According to PBEsol, InGaSe2 (Fd-3m) has a bulk elastic modulus of 56 GPa.

At the r2SCAN level, SnGaO3 (P-31m) (fixed AlSnO3 cell) shows a bulk elastic modulus of 145 GPa.

According to PET-MAD-S 1.6 (machine-learned potential), SrCa2TeN4 (Pmn21) has a bulk elastic modulus of 78 GPa.

According to HSE06, GaRh4Mg3 (P4/mmm) has a bulk elastic modulus of 144 GPa.

According to MACE-MPA-0 (machine-learned potential), L12 Pt3Cr has a bulk elastic modulus of 249 GPa.

At the PET-OMat-S (machine-learned potential) level, OsMnTa2 (P4/mmm) shows a bulk elastic modulus of 253 GPa.

At the PBEsol level, AgZn2Au (P4/mmm) shows a bulk elastic modulus of 126 GPa.

According to MACE-MPA-0 (machine-learned potential), Al7CaSr2 (P-4m2) has a bulk elastic modulus of 43 GPa.

According to PET-OMAD-S (machine-learned potential), RuTa8 (I4/mmm) has a bulk elastic modulus of 194 GPa.

According to PBEsol, Pd2Ta (Immm) has a bulk elastic modulus of 233 GPa.

At the PBEsol level, AlScY2O6 (C2/m) shows a bulk elastic modulus of 181 GPa.

At the r2SCAN level, MoCr4Ti2Ta (Pmmm) shows a bulk elastic modulus of 204 GPa.

At the PET-OMat-S (machine-learned potential) level, Zn2CaCs2Te4 (C2/m) shows a bulk elastic modulus of 18 GPa.

According to EAM (force field), Mo4Ti3 (I4/mmm) has a bulk elastic modulus of 186 GPa.

According to PET-MAD-S 1.6 (machine-learned potential), YLaNa2Se4 (P2/m) has a bulk elastic modulus of 37 GPa.

According to r2SCAN+rVV10, FeI3 (P-31m) has a bulk elastic modulus of 14 GPa.